Computed values

Calculations on an In atom (with a share of the trapped electrons; neighbours O at 2.31, 2.39, 2.41 and 2.45 Å; nearest metal Ga at 3.32 Å; 2.78 Å from the defect) at interstitial H (charge -1; as a hydroxyl; nearest metals Zn at 2.4 Å, Ga at 2.6 Å, In at 2.7 Å, In at 2.8 Å and Ga at 3.0 Å) in amorphous mixed oxide of indium, gallium and zinc in the atomic proportions 2:3:1 with r2SCAN ΔSCF (remark: not checked against measurements; a learned potential made the glass; it may ionize in a larger cell; metals trap two of the electrons, and in HSE06 such forms are almost never as stable as charge +1; without the cell's charged background, about 0.2 eV higher per unit of positive charge) yield an indium 3d core-level binding energy minus its mean value in the film without defects of -0.99 eV.
With r2SCAN ΔSCF, we obtain for an In atom (with a share of the trapped electrons; neighbours O at 2.14, 2.18 and 2.23 Å; nearest metal Ga at 2.65 Å; 2.83 Å from the defect) at interstitial H (charge -1; as a hydroxyl; nearest metals Zn at 2.6 Å, Zn at 2.6 Å, Zn at 2.6 Å, Ga at 2.7 Å and Zn at 2.7 Å) in amorphous mixed oxide of indium, gallium and zinc in the atomic proportions 1:3:6 (remark: not checked against measurements; a learned potential made the glass; metals trap two of the electrons, and in HSE06 such forms are almost never as stable as charge +1; includes a lasting rearrangement of the glass; without the cell's charged background, about 0.2 eV higher per unit of positive charge) an indium 3d core-level binding energy minus its mean value in the film without defects of -0.14 eV.
Calculations on an In atom (with a share of the trapped electrons; neighbours O at 2.09, 2.10 and 2.15 Å; nearest metal In at 2.88 Å; 1.86 Å from the defect) at an O vacancy with one H 2.8 Å away (charge -1; as H on metal; the missing O was bonded to 3 In; the metals nearest to the vacant site are In at 1.9 Å, In at 2.0 Å, In at 2.5 Å, In at 3.1 Å and In at 3.2 Å) in amorphous mixed oxide of indium, gallium and zinc in the atomic proportions 4:2:3 with HSE06 ΔSCF on r2SCAN geometries (remark: not checked against measurements; a learned potential made the glass; metals trap two of the electrons, and in HSE06 such forms are almost never as stable as charge +1; without the cell's charged background, about 0.2 eV higher per unit of positive charge) yield an indium 3d core-level binding energy minus its mean value in the film without defects of -0.33 eV.
With r2SCAN ΔSCF, we obtain for a defect pair of P-site O and P-site N in zinc blende InP (F-43m, No. 216) (charge -1, atom: In with 1 N at 2.34 Å, 2 P at 2.73 Å and 1 O at 2.91 Å, 2.3 Å from the defect) (remark: such values missed their lab check, which had only other elements; one k-point can split like atoms by about 0.3 eV) an In 3d BE shift vs. pristine crystal of -0.92 eV, an In 3d initial-state CLS vs. defect-free bulk of -0.76 eV and a screening contribution to the In 3d binding-energy shift with respect to the pristine crystal of -0.16 eV.
Calculations on an In atom (with a share of the trapped electrons; neighbours O at 2.09, 2.22, 2.25, 2.37 and 2.40 Å; nearest metal In at 2.89 Å; 3.95 Å from the defect) at interstitial H (charge -1; as a hydroxyl; nearest metals In at 2.5 Å, In at 2.5 Å, In at 2.6 Å, In at 2.9 Å and In at 2.9 Å) in In-Zn-O in the amorphous phase (In:Zn at. ratio 5:1) with HSE06 ΔSCF on r2SCAN geometries (remark: not checked against measurements; a learned potential made the glass; the structure isn't a minimum in HSE06; it may ionize in a larger cell; metals trap two of the electrons, and in HSE06 such forms are almost never as stable as charge +1; includes a lasting rearrangement of the glass; without the cell's charged background, about 0.2 eV higher per unit of positive charge) yield an indium 3d core-level binding energy minus its mean value in the film without defects of -0.62 eV.
Calculations on an In atom (neighbours O at 2.06, 2.13, 2.14, 2.20 and 2.24 Å; nearest metal Ga at 3.05 Å; 2.21 Å from the defect) at an O vacancy (charge +2; the missing O was bonded to 1 In and 2 Ga; nearest metals Ga at 2.1 Å, In at 2.2 Å, Ga at 2.6 Å, Ga at 2.8 Å and In at 3.6 Å) in In-Ga-O in the amorphous phase (In:Ga at. ratio 2:1) with HSE06 ΔSCF on r2SCAN geometries (remark: not checked against measurements; a learned potential made the glass; includes a lasting rearrangement of the glass; without the cell's charged background, about 0.2 eV higher per unit of positive charge) yield an indium 3d core-level binding energy minus its mean value in the film without defects of 0.59 eV.
Calculations on an In atom (bonded to 5 O at 2.00 to 2.47 Å and 1 S at 2.60 Å; bonded to the added S; 0.3 Å into the amorphous SiO2 from the interface) at an O vacancy with added S (charge 0; 0.7 Å into the amorphous InGaZnO4 from the interface) in a stack of amorphous SiO2 on amorphous InGaZnO4 with PBEsol ΔSCF on HSE06 geometries (remark: atoms' shifts narrowly missed their lab check; one small model of the interface; includes this model's interface dipole) yield an In 3d binding energy shift relative to the average inside the defect-free amorphous InGaZnO₄ of 0.00 eV, an initial-state term of the In 3d XPS chemical shift, measured from the mean peak position within the amorphous InGaZnO₄ layer of the model without the defect of -0.12 eV and an In 3d final-state shift, referenced to the mean peak position in the interior of the pristine amorphous InGaZnO₄ of 0.12 eV.
Calculations on an In atom (with a share of the trapped electrons; neighbours O at 2.13, 2.29, 2.34, 2.56 and 2.57 Å; nearest metal Zn at 2.61 Å; 2.85 Å from the defect) at interstitial H (charge -1; as a hydroxyl; nearest metals Zn at 2.5 Å, Zn at 2.6 Å, Zn at 2.6 Å, Ga at 2.7 Å and In at 2.7 Å) in amorphous mixed oxide of indium, gallium and zinc in the atomic proportions 2:1:3 with r2SCAN ΔSCF (remark: not checked against measurements; a learned potential made the glass; it may ionize in a larger cell; metals trap two of the electrons, and in HSE06 such forms are almost never as stable as charge +1; without the cell's charged background, about 0.2 eV higher per unit of positive charge) yield an indium 3d core-level binding energy minus its mean value in the film without defects of -0.56 eV.
With HSE06 ΔSCF on r2SCAN geometries, we obtain for an In atom (neighbours O at 2.07, 2.16, 2.18, 2.21 and 2.32 Å; H at 1.85 Å; nearest metal Ga at 3.02 Å; 1.85 Å from the defect) at interstitial H (charge -1; as H on metal; nearest metals In at 1.9 Å, Ga at 1.9 Å, Zn at 2.6 Å, Ga at 2.8 Å and Zn at 3.1 Å) in amorphous In-Ga-Zn oxide (In:Ga:Zn = 1:4:1) (remark: not checked against measurements; a learned potential made the glass; usually not the lowest form at this charge; includes a lasting rearrangement of the glass; without the cell's charged background, about 0.2 eV higher per unit of positive charge) an indium 3d core-level binding energy minus its mean value in the film without defects of 0.10 eV.
Calculations on a metal with a share of the trapped electrons at an O vacancy holding one H (charge -1; with two electrons trapped on metals) in amorphous mixed oxide of indium, gallium and zinc in the atomic proportions 2:1:1 with HSE06 ΔSCF on r2SCAN geometries (remark: not checked against measurements; a learned potential made the glass; without the cell's charged background, about 0.2 eV higher per unit of positive charge; most sites may ionize in a larger cell; some sites aren't minima in HSE06; some sites include a lasting rearrangement of the glass; most sites are probably less stable than at charge +1) yield a minimum In 3d core-level shift (CLS) across 33 In sites, referenced to the mean In binding energy in the defect-free film of -0.94 eV, an In 3d chemical shift with respect to the average In 3d binding energy in the defect-free film, highest of 33 sites where that atom is indium of 0.02 eV, an In 3d ⟨ΔEb⟩ over the 8 sites with bonds to 3 O (zero at the mean In binding energy of the film without defects) of -0.56 eV, an In 3d ⟨ΔEb⟩ over the 14 sites with bonds to 4 O (zero at the mean In binding energy of the film without defects) of -0.51 eV, a mean core-level binding-energy shift ΔEB of In 3d (3 sites bonded to 4 O and 1 H, zero at the In average of the defect-free film) of -0.35 eV and an In 3d ⟨ΔEb⟩ over the 5 sites with bonds to 5 O (zero at the mean In binding energy of the film without defects) of -0.67 eV.
With HSE06 ΔSCF on r2SCAN geometries, we obtain for a defect pair of an O monovacancy and Sn-site In in alpha-SnO (charge +1, atom: In with 3 O at 2.28 to 2.41 Å, part of the defect) (remark: such values missed their lab check, which had only other elements) an In 3d core-level binding energy shift relative to substitutional In on the Sn site in charge state -1 of 0.58 eV.
Calculations on an In atom (with a share of the trapped electrons; neighbours O at 2.18, 2.21, 2.24 and 2.34 Å; nearest metal Zn at 2.72 Å; 3.32 Å from the defect) at interstitial H (charge -1; as a hydroxyl; nearest metals Zn at 2.5 Å, Zn at 2.6 Å, Zn at 2.7 Å, In at 2.9 Å and Zn at 3.2 Å) in In-Zn-O in the amorphous phase (In:Zn at. ratio 1:1) with LAK ΔSCF on r2SCAN geometries (remark: not checked against measurements; a learned potential made the glass; it may ionize in a larger cell; metals trap two of the electrons, and in HSE06 such forms are almost never as stable as charge +1; without the cell's charged background, about 0.2 eV higher per unit of positive charge) yield an indium 3d core-level binding energy minus its mean value in the film without defects of -0.53 eV.